Computed values

At the GGA-PBEsol level, C4H24Cl2N8NiO8Se4 (P-1) shows a maximum atom-resolved spin moment of 1.507 Bohr magnetons.
At the r²SCAN level, Ba2CoPO6 (Fm-3m) (spins ferromagnetic) shows a maximum atom-resolved spin moment of 2.862 Bohr magnetons.
At the HSE level, Ir2NbVO8 (Pmmm) shows a maximum atom-resolved spin moment of 1.176 Bohr magnetons.
At the mTASK level, C10H10FeN4O10 (P-1) (at 1.5 GPa) shows a maximum atom-resolved spin moment of 3.782 Bohr magnetons.
According to r²SCAN, rubidium titanium bromide (RbTiBr3) (P6_3/mmc) (-0.8% biaxial strain in the (11-20) plane) (remark: doubtful: the k-mesh, or the interpolation on it, may be too coarse) has a maximum atom-resolved spin moment of 1.096 Bohr magnetons.
At the HSE level, cobalt(II) oxide (CoO) (F-43m) (spins parallel) shows a maximum atom-resolved spin moment of 2.432 Bohr magnetons. Experiment gives CoO (NaCl type) an ordered moment of 3.8 μB (for Co, low temperature, type 2 structure, moment 11.5 deg from [001], neutron diffraction).
According to GGA-PBEsol, cesium rubidium iridium oxide (CsRb2IrO4) (I-4m2) has a maximum atom-resolved spin moment of 0.938 Bohr magnetons.
According to HSE, LaCuSb2O7Cl (P4/mmm) (at 12 GPa) has a maximum atom-resolved spin moment of 0.775 Bohr magnetons.
According to r²SCAN, ErSb2O4Cl (P4/mmm) has a maximum atom-resolved spin moment of 2.924 Bohr magnetons.
According to PBEsol+SOC, sodium hexafluoroiridate(IV) (Na2IrF6) (P-31m) has a maximum atom-resolved spin moment of 0.199 Bohr magnetons and a maximum absolute local orbital moment of 0.422 Bohr magnetons.
At the HSE06+D3(BJ) level, VMoS2Te2 (R3m) (on the lattice of WMoS2Te2) shows a maximum atom-resolved spin moment of 1.217 Bohr magnetons.
According to r²SCAN, Cu2MnGa (Fm-3m) (spins parallel) has a maximum atom-resolved spin moment of 3.873 Bohr magnetons.
At the DFT-LDA level, strontium silver iridium fluoride (SrAg2IrF8) (P2/m) (remark: doubtful: the smearing may have much effect on the result) shows a maximum atom-resolved spin moment of 0.000 Bohr magnetons.
At the GGA-PBEsol level, cesium gold manganese telluride (CsAuMnTe2) (Cmme) (spins 120° spiral) shows a maximum atom-resolved spin moment of 4.033 Bohr magnetons and an E − E(FM start) of -210.9 meV per Mn atom.
According to HSE, cesium rubidium rhodium oxide (Cs3RbRhO4) (Cm) has a maximum atom-resolved spin moment of 1.705 Bohr magnetons.
At the PBEsol+U level, rubidium manganese oxide (Rb3MnO4) (I-42m) (at 1 GPa) shows a maximum atom-resolved spin moment of 1.916 Bohr magnetons.
At the HSE level, cobalt aluminum indium oxide (Co2AlInO8) (P-1) (spins ferromagnetic) shows a maximum atom-resolved spin moment of 0.614 Bohr magnetons.
At the r²SCAN level, lanthanum nickel vanadium oxide (La2NiVO6) (R-3) shows a maximum atom-resolved spin moment of 1.641 Bohr magnetons.
At the HLE17 level, ordered MnIn0.5Al0.5 (P4/mmm) (remark: doubtful: the cells may differ in a second way, such as a distortion that only some of them made, so their differences needn't come from the stated change) shows a maximum atom-resolved spin moment of 3.456 Bohr magnetons.
According to HSE, Ba2Fe2OSe2F2 (I4/mmm) has a maximum atom-resolved spin moment of 3.540 Bohr magnetons.
According to HSE, manganese sulfide (Mn5S6) (P-31c) (remark: not the ground state) has a maximum atom-resolved spin moment of 4.068 Bohr magnetons.
According to PBEsol+SOC, Tl2MnSiSe4 (I-42m) has a maximum atom-resolved spin moment of 4.230 Bohr magnetons and a maximum absolute local orbital moment of 0.013 Bohr magnetons.
At the DFT-LDA level, the Fe-Zn compound FeZn6 (Fm-3m) (remark: doubtful) shows a maximum atom-resolved spin moment of 0.903 Bohr magnetons.
According to GGA-PBEsol, barium scandium iron oxide (Ba2ScFeO6) (P4/mmm) (spins 120° spiral) has a maximum atom-resolved spin moment of 2.354 Bohr magnetons.
At the HSE level, cesium rubidium manganese oxide (CsRb2MnO4) (I-4) shows a maximum atom-resolved spin moment of 1.797 Bohr magnetons.
According to HSE06+D3(BJ), tungsten vanadium selenide (W3VSe8) (P-6m2) (-1.6% biaxial strain in the (10-10) plane) has a maximum atom-resolved spin moment of 1.255 Bohr magnetons.
According to r²SCAN, RaCrS2 (P4/nmm) (spins alternating (100) planes) has a maximum atom-resolved spin moment of 3.434 Bohr magnetons and a total energy with respect to the ferromagnetically initialized calculation of 13.02 meV per Cr atom.
According to r2SCAN+rVV10, TlCrO2Cl2 (Pmm2) (spins ferromagnetic) has a maximum atom-resolved spin moment of 2.622 Bohr magnetons.
According to GGA-PBEsol, praseodymium bismuth selenide (PrBiSe3) (Cmcm) has a maximum atom-resolved spin moment of 1.956 Bohr magnetons.
At the LAK level, strontium osmium bismuth oxide (Sr2OsBiO6) (R-3) (on the lattice of Ba2OsBiO6) (remark: doubtful: the run may have ended in a false, metastable or unconverged electronic or spin state) shows a maximum atom-resolved spin moment of 0.000 Bohr magnetons.
According to rev-vdW-DF2, MnS6F2 (C2/m) (spins ferromagnetic) has a maximum atom-resolved spin moment of 4.459 Bohr magnetons.
According to GGA-PBE, titanium ruthenium iron germanide (Ti3RuFe2Ge3) (Ima2) has a maximum atom-resolved spin moment of 0.000 Bohr magnetons.